First-principles data

According to r2SCAN, VAu in C2/m has a nearest neighbours (V–V) of 2.42 Å and a nearest neighbours (V–Au) of 2.76 Å.